DFT results

PBEsol predicts that Ti4La4SiGeO18 in Cm (remark: doubtful: the cell and its end members may not have kept one structure) has an energy of mixing from La2Ti2SiO9 and La2Ti2GeO9 in the C2/m structure of -0.749 meV/atom.